Calculated properties

Crystal, Space group, Theory, Result
trigonal Ga₂GeBr₆Cl₂, "P3̄, #147", r2SCAN+rVV10 shifted to the HSE06 gap, "ordinary-ray index of refraction at a wavelength of 589 nm 2.07; n (E ∥ c, λ = 589 nm) 2.03"
triclinic AgPuH₂Cl₈, "P1̄, #2", r2SCAN+rVV10 shifted to the HSE06 gap, refractive index at 589 nm at 3° to the c axis 0.99; refractive index n at 11° from [010] (λ = 589 nm) 2.01; index of refraction at 589 nm along a principal axis tilted 13° from a 2.23
rhombohedral Tl₆PbCl₈, "R3̄, #148", r2SCAN shifted to the HSE06 gap with spin–orbit coupling, "ordinary-ray index of refraction at a wavelength of 589 nm 2.23; n (E ∥ c, λ = 589 nm) 2.25"
orthorhombic CHAgO₂, "Pccn, #56", r2SCAN+rVV10 shifted to the HSE06 gap, "a-axis refractive index at 589 nm 1.78; refractive index for 589 nm light polarised parallel to the b-axis 1.92; n (E ∥ c, λ = 589 nm) 1.81"
monoclinic Ti₃Sn₅S₁₂, "Pm, #6", r2SCAN+rVV10 shifted to the HSE06 gap, refractive index at 589 nm at 13° to the c axis 4.05; refractive index for 589 nm light polarised parallel to the b-axis 4.02; index of refraction at 589 nm along a principal axis tilted 14° from a 4.22
triclinic Ca₂FeTeO₆, "P1̄, #2", r2SCAN+U shifted to the HSE06 gap, "refractive index at 589 nm at 22° to the c axis 2.00; n(589 nm, E nearly ⊥ ac) 2.02; index of refraction at 589 nm along a principal axis tilted 21° from a 2.04"
orthorhombic Rb₂Bi(IO₃)₅, "Aem2, #39", r2SCAN shifted to the HSE06 gap, "a-axis refractive index at 589 nm 2.03; refractive index for 589 nm light polarised parallel to the b-axis 2.06; n (E ∥ c, λ = 589 nm) 2.01"
monoclinic KSrNbSe₄, "P2₁/m, #11", r2SCAN+rVV10 shifted to the HSE06 gap, "RI (λ = 589 nm, ⊥ ab plane) 2.55; a-axis refractive index at 589 nm 2.67; refractive index for 589 nm light polarised parallel to the b-axis 2.70"
orthorhombic RaSbO₂At, "Cmcm, #63", r2SCAN shifted to the HSE06 gap with spin–orbit coupling, "a-axis refractive index at 589 nm 2.24; refractive index for 589 nm light polarised parallel to the b-axis 2.22; n (E ∥ c, λ = 589 nm) 2.28"
rhombohedral Fr₄NaCl₅, "R3̄m, #166", r2SCAN+rVV10 shifted to the HSE06 gap, "ordinary-ray index of refraction at a wavelength of 589 nm 1.65; n (E ∥ c, λ = 589 nm) 1.66"
monoclinic RhSbO₄, "P2₁/c, #14", r2SCAN shifted to the HSE06 gap, index of refraction at 589 nm along a principal axis tilted 28° from a 2.40; refractive index for 589 nm light polarised parallel to the b-axis 2.43; refractive index at 589 nm at 50° to the c axis 2.60
triclinic C₆H₈N₂O₆, "P1̄, #2", r2SCAN+rVV10 shifted to the HSE06 gap, "refractive index at 589 nm at 26° to the c axis 1.44; n(589 nm, E nearly ⊥ ac) 1.82; index of refraction at 589 nm along a principal axis tilted 31° from a 1.83"
orthorhombic YMnInS₃, "Cmcm, #63", r2SCAN shifted to the HSE06 gap, "a-axis refractive index at 589 nm 2.86; refractive index for 589 nm light polarised parallel to the b-axis 2.75; n (E ∥ c, λ = 589 nm) 2.81"
C18H36Cl4N8O6Pt, P-1, r2SCAN+rVV10 shifted to the HSE06 gap, refractive index n at 24° from [010] (λ = 589 nm) 1.70; index of refraction at 589 nm along a principal axis tilted 20° from a 1.71; refractive index at 589 nm at 40° to the c axis 1.91
triclinic C₁₁H₁₀O₄, "P1̄, #2", r2SCAN+rVV10 shifted to the HSE06 gap, refractive index n at 41° from [010] (λ = 589 nm) 1.59; refractive index at 589 nm at 29° to the c axis 1.83; refractive index n at 50° from [010] (λ = 589 nm) 1.91
triclinic KTaH₂Cl₈, "P1̄, #2", r2SCAN+rVV10 shifted to the HSE06 gap, refractive index at 589 nm at 33° to the c axis 1.84; index of refraction at 589 nm along a principal axis tilted 31° from a 1.85; refractive index n at 59° from [010] (λ = 589 nm) 1.90
monoclinic PoSeS, "P2₁/m, #11", r2SCAN shifted to the HSE06 gap with spin–orbit coupling, "refractive index for 589 nm light polarised parallel to the b-axis 4.91; n (E ∥ c, λ = 589 nm) 4.94; a-axis refractive index at 589 nm 4.99"
Na4MnGe2Se6, C2, r2SCAN shifted to the HSE06 gap, index of refraction at 589 nm along a principal axis tilted 41° from a 2.41; refractive index at 589 nm at 25° to the c axis 2.48; refractive index for 589 nm light polarised parallel to the b-axis 2.57
Cs2RbNbBr8, P2/m, r2SCAN+rVV10 shifted to the HSE06 gap, refractive index for 589 nm light polarised parallel to the b-axis 1.69; index of refraction at 589 nm almost perpendicular to the ab-plane 1.79; index of refraction at 589 nm along a principal axis tilted 7° from a 2.10
triclinic Re₄Xe₃O₁₀F₁₄, "P1̄, #2", r2SCAN+rVV10 shifted to the HSE06 gap, refractive index n at 28° from [010] (λ = 589 nm) 1.76; refractive index at 589 nm at 52° to the c axis 1.85; refractive index at 589 nm at 38° to the c axis 2.17
rhombohedral Pb₃MgBr₈, "R3̄m, #166", r2SCAN shifted to the HSE06 gap with spin–orbit coupling, "ordinary-ray index of refraction at a wavelength of 589 nm 2.33; n (E ∥ c, λ = 589 nm) 2.20"
monoclinic Cu₂TiS₃, "P2₁/m, #11", r2SCAN+rVV10 shifted to the HSE06 gap, refractive index for 589 nm light polarised parallel to the b-axis 3.00; index of refraction at 589 nm along a principal axis tilted 35° from a 3.06; refractive index at 589 nm at 43° to the c axis 4.27
monoclinic Li₂MnUCl₈, "P2/m, #10", r2SCAN+U+rVV10 shifted to the HSE06 gap, index of refraction at 589 nm along a principal axis tilted 35° from a 1.77; refractive index for 589 nm light polarised parallel to the b-axis 1.81; refractive index at 589 nm at 38° to the c axis 1.82
tetragonal C₁₀H₆Br₄Cl₂CoN₂, "P4̄b2, #117", r2SCAN+rVV10 shifted to the HSE06 gap, "ordinary-ray index of refraction at a wavelength of 589 nm 1.94; n (E ∥ c, λ = 589 nm) 1.72"